DFT results

C7H4Br2S (space group P2_1/m); r2SCAN+rVV10 (remark: doubtful); harmonic average of the effective mass of holes over crystal directions 3.568 m_e
C7H7NO2Te4 (space group P2_1/c); LDA; harmonic average of the effective mass of holes over crystal directions 1.462 m_e
HfPt2Se6 (hafnium platinum selenide) (space group C2/m); LDA (remark: doubtful: the gap is so narrow that the bands may be inverted); harmonic average of the effective mass of holes over crystal directions 0.524 m_e
SnPbTi2O6 (space group Amm2); mBJ (remark: doubtful); harmonic average of the effective mass of holes over crystal directions 0.613 m_e
C4H7BrINTe2 (space group Cc), at 9 gigapascals; LDA; harmonic average of the effective mass of holes over crystal directions 1.455 m_e
KAuCdSe2 (potassium gold cadmium selenide) (space group P2/c); AM05; harmonic average of the effective mass of holes over crystal directions 0.790 m_e
zinc-blende BeS (space group F-43m), +2% biaxial strain in the (001) plane; r2SCAN; harmonic average of the effective mass of holes over crystal directions 0.489 m_e; energy relative to the unstrained structure 5.974 meV atom⁻¹; mean in-plane stress (negative in compression) 3.306 GPa
Cs2AuBi intermetallic (space group Cmcm), (100) plane strained biaxially by -3%; PBEsol; harmonic average of the effective mass of holes over crystal directions 1.185 m_e; energy relative to the unstrained structure 7.762 meV atom⁻¹; mean in-plane stress (negative in compression) -0.985 GPa
AuVF6 (space group R-3); PBEsol (remark: doubtful); harmonic average of the effective mass of holes over crystal directions 1.215 m_e
NiTa2Cl12 (nickel tantalum chloride) (space group P-1), uniaxial [100] strain of -2.4%; r2SCAN+rVV10 (remark: doubtful); harmonic average of the effective mass of holes over crystal directions 3.769 m_e
S4SnTe (space group P2/m), shear strain of +4.5% between the [100] and [010] directions; rev-vdW-DF2 (remark: doubtful); harmonic average of the effective mass of holes over crystal directions 0.526 m_e
InSbS2 (space group C2/m); r2SCAN (remark: doubtful); harmonic average of the effective mass of holes over crystal directions 0.313 m_e
LaMoN3 (lanthanum molybdenum nitride) (space group P2_1/m), (001) plane strained biaxially by -1%; PBEsol; harmonic average of the effective mass of holes over crystal directions 1.236 m_e; energy relative to the unstrained structure 2.040 meV atom⁻¹; mean in-plane stress (negative in compression) -1.865 GPa
Cd5ZnS2Te4 (space group Cm), -1.5% biaxial strain in the (001) plane; PBEsol; harmonic average of the effective mass of holes over crystal directions 0.160 m_e; energy relative to the unstrained structure 3.842 meV atom⁻¹; mean in-plane stress (negative in compression) -1.265 GPa
KAu2P (potassium gold phosphide) (space group I-42d), (001) in-plane biaxial strain of +1.5%, no out-of-plane cell relaxation; MGGAC; harmonic average of the effective mass of holes over crystal directions 0.311 m_e
carbon dioxide phase III, at 2 gigapascals; rVV10; harmonic average of the effective mass of holes over crystal directions 2.375 m_e
RbMg4Bi3 intermetallic (space group P4/mmm); r2SCAN+D4; harmonic average of the effective mass of holes over crystal directions 0.445 m_e
C4FeO4 (space group Ibam), uniaxial [100] strain of -1%; rev-vdW-DF2; harmonic average of the effective mass of holes over crystal directions 2.423 m_e; energy relative to the unstrained structure 0.226 meV atom⁻¹; uniaxial stress σ (positive in tension) -0.236 GPa
ordered AlAs0.125P0.375Sb0.5 (space group C2); r2SCAN; harmonic average of the effective mass of holes over crystal directions 0.311 m_e
palmierite-type strontium orthovanadate, uniaxial [1-100] strain of +1.5%; PBEsol (remark: doubtful); harmonic average of the effective mass of holes over crystal directions 2.046 m_e
CaGeTe2 (space group Imma); r2SCAN; harmonic average of the effective mass of holes over crystal directions 0.103 m_e; ΔE vs. R-3m order -7.461 meV atom⁻¹
C6H16O14 (space group P-1), at 2 gigapascals; r2SCAN+D3(BJ); harmonic average of the effective mass of holes over crystal directions 1.811 m_e
Pb2SeSrTe2 (space group Immm); GLLB-SC; harmonic average of the effective mass of holes over crystal directions 0.230 m_e
Cs4Au2SbP (space group Amm2); TM; harmonic average of the effective mass of holes over crystal directions 0.988 m_e